At the PBE level, Na substituting for Mg (site 2 of 2) in Mg3ZnF8 (C2/m) (16.7% Na) shows a net spin magnetic moment per cell of 0.996 μB and a highest spin moment of any atom of 0.205 μB.

According to PBEsol, neutral interstitial O in trigonal MnSe (#164) (36-atom cell) (remark: doubtful: the moment doesn't fit the electron count, so bands are partly filled on this k-mesh) has a net spin magnetic moment per cell of 0.610 μB and a highest spin moment of any atom of 3.929 μB.

According to r2SCAN+D4, a neutral Cd-site vacancy (site 3 of 4) in trigonal Cd4Zn2S3Se3 (#156) (36-atom cell) (remark: doubtful: the moment doesn't fit the electron count, so bands are partly filled on this k-mesh) has a net spin magnetic moment per cell of 0.518 μB and a highest spin moment of any atom of 0.083 μB.

At the PBEsol level, a neutral Ga-site vacancy in rhombohedral GaAlO3 (#148) (40-atom cell) shows a net spin magnetic moment per cell of 3 μB and a highest spin moment of any atom of 0.385 μB.

According to revTPSS, C incorporated on the N sublattice (next to 3 Al) in rhombohedral Al3V3N8 (#146) (12.5% C) (remark: doubtful) has a net spin magnetic moment per cell of 0.002 μB and a highest spin moment of any atom of 0.001 μB.

According to PBE+D3(BJ), a neutral Mo-site vacancy (next to 6 S) in trigonal ordered MoS1.5Se0.5 (#164) (36-atom cell) (remark: doubtful: the moment doesn't fit the electron count, so bands are partly filled on this k-mesh) has a net spin magnetic moment per cell of 0.871 μB and a highest spin moment of any atom of 0.098 μB.

At the PBE+D3 level, Sb incorporated on the Se sublattice in rhombohedral ordered CdS0.5Se0.5 (#160) (1 in 7) (remark: doubtful: the moment doesn't fit the electron count, so bands are partly filled on this k-mesh) shows a net spin magnetic moment per cell of 0.861 μB and a highest spin moment of any atom of 0.352 μB.

At the PBEsol level, N incorporated on the O sublattice (site 1 of 2) in rhombohedral ordered Ga1.5Al0.5O3 (#146) (16.7% N) shows a net spin magnetic moment per cell of 1 μB and a highest spin moment of any atom of 0.573 μB.

According to rSCAN, a neutral Ta interstitial in Ba3NiTa2O9 (P-3m1) (30-atom cell) has a net spin magnetic moment per cell of 2.92 μB and a highest spin moment of any atom of 1.608 μB.

According to PBEsol, a neutral Se-site vacancy (site 1 of 3) in a sheet of HfSSe (27-atom cell) (remark: doubtful) has a net spin magnetic moment per cell of 0.451 μB and a highest spin moment of any atom of 0.035 μB.

At the HSE06 level, Sb substituting for S (site 1 of 4) in W3MoS8 (Pmm2) (1 in 16) (remark: doubtful) shows a net spin magnetic moment per cell of 0.500 μB and a highest spin moment of any atom of 0.079 μB.

At the r2SCAN level, As incorporated on the C sublattice in rhombohedral Al2CS (#160) (under -2% of biaxial strain in the (0001) plane (on the ordered crystal's own axes), 1 in 7) (remark: doubtful) shows a net spin magnetic moment per cell of 0.005 μB and a highest spin moment of any atom of 0.000 μB.

According to LDA, a neutral W-site vacancy in cubic WO3 (32-atom cell) has a net spin magnetic moment per cell of 6 μB and a highest spin moment of any atom of 0.781 μB.

According to r2SCAN+D3(BJ), Cl incorporated on the S sublattice in hexagonal ordered GaSe0.5S0.5 (#187) (1 in 8) (remark: doubtful: the moment doesn't fit the electron count, so bands are partly filled on this k-mesh) has a net spin magnetic moment per cell of 0.778 μB and a highest spin moment of any atom of 0.061 μB.

At the PBE level, Ni incorporated on the Cu sublattice in orthorhombic NaCuSe (#67) (under +0.8% of biaxial strain in the (110) plane, 1 in 8) shows a net spin magnetic moment per cell of 1.074 μB and a highest spin moment of any atom of 0.672 μB.

According to LDA, Ge incorporated on the P sublattice (site 3 of 3) in rhombohedral Ga3P3H2 (#160) (1 in 12) (remark: doubtful: the moment doesn't fit the electron count, so bands are partly filled on this k-mesh) has a net spin magnetic moment per cell of 0.538 μB and a highest spin moment of any atom of 0.048 μB.

According to rSCAN, In incorporated on the Sn sublattice (next to 1 Ge and 3 Si) in trigonal ordered Sn0.25Ge0.625Si0.125 (#156) (25% In) (remark: doubtful: the smearing may have much effect on the result) has a net spin magnetic moment per cell of 0.017 μB and a highest spin moment of any atom of 0.004 μB.

According to LDA, N incorporated on the O sublattice in orthorhombic SnO (#31) (1 in 16) (remark: doubtful) has a net spin magnetic moment per cell of 0.009 μB and a highest spin moment of any atom of 0.001 μB.

According to PBEsol, N incorporated on the C sublattice (site 6 of 6) in trigonal SnSi5C6 (#156) (1 in 24) (remark: doubtful) has a net spin magnetic moment per cell of 0.118 μB and a highest spin moment of any atom of 0.006 μB.

According to PBE, Se substituting for Cl in CdSbS2Cl (Pnma) (25% Se) has a net spin magnetic moment per cell of 1.002 μB and a highest spin moment of any atom of 0.465 μB.

According to PBE, Zn incorporated on the Co sublattice in epsilon-CoSi (1 in 16) (remark: doubtful: the moment doesn't fit the electron count, so bands are partly filled on this k-mesh) has a net spin magnetic moment per cell of 0.510 μB and a highest spin moment of any atom of 0.050 μB.

At the PBE+D3(BJ) level, Bi substituting for Te (site 4 of 4) in WSeTe (P3m1) (8.33% Bi) (remark: doubtful: the moment doesn't fit the electron count, so bands are partly filled on this k-mesh) shows a net spin magnetic moment per cell of 0.693 μB and a highest spin moment of any atom of 0.069 μB.

According to PBE+D3(BJ), Bi substituting for Mo (site 3 of 4) in Mo4S7Se (Pm) (1 in 8) (remark: doubtful) has a net spin magnetic moment per cell of 0.174 μB and a highest spin moment of any atom of 0.042 μB.

According to PBEsol, a neutral Cl-site vacancy in tetragonal ordered KBr0.5Cl0.5 (#123) (32-atom cell) has a net spin magnetic moment per cell of 1 μB and a highest spin moment of any atom of 0.014 μB.

At the PBEsol+D3(BJ) level, P incorporated on the O sublattice (site 1 of 4) in monoclinic ordered Ge0.25Si0.75O2 (#10) (6.25% P) shows a net spin magnetic moment per cell of 0.995 μB and a highest spin moment of any atom of 0.282 μB.

According to LDA, Sb incorporated on the S sublattice (next to 3 Cr and 1 Cu) in tetragonal CuAlCr4S8 (#119) (1 in 16) has a net spin magnetic moment per cell of 22.93 μB and a highest spin moment of any atom of 2.878 μB.

At the PBE level, N incorporated on the O sublattice (next to 1 V) in monoclinic TaVO5 (#11) (5% N) shows a net spin magnetic moment per cell of 1 μB and a highest spin moment of any atom of 0.377 μB.

According to PBEsol, Se incorporated on the Br sublattice in tetragonal K2PdBr4 (#123) (1 in 16) has a net spin magnetic moment per cell of 1 μB and a highest spin moment of any atom of 0.381 μB.

At the PBE level, a neutral C-site vacancy (3-fold site) in rhombohedral TlVC2 (#160) (28-atom cell) (remark: doubtful: the moment doesn't fit the electron count, so bands are partly filled on this k-mesh) shows a net spin magnetic moment per cell of 1.053 μB and a highest spin moment of any atom of 0.232 μB.

At the PBE+D3 level, a neutral Sn-site vacancy in orthorhombic SnO2 (#61) (48-atom cell) shows a net spin magnetic moment per cell of 4 μB and a highest spin moment of any atom of 0.665 μB.

According to r2SCAN, Cl incorporated on the O sublattice (site 1 of 2) in tetragonal CaPbMo2O8 (#82) (6.25% Cl) has a net spin magnetic moment per cell of 1 μB and a highest spin moment of any atom of 0.400 μB.

At the PBEsol level, N substituting for O (site 1 of 4) in ScTaO4 (Pc) (6.25% N) shows a net spin magnetic moment per cell of 0.998 μB and a highest spin moment of any atom of 0.456 μB.